## Eu3S4 (space group I-43d)
r2SCAN+rVV10 results
cohesive energy (Ec): 5.03 eV/atom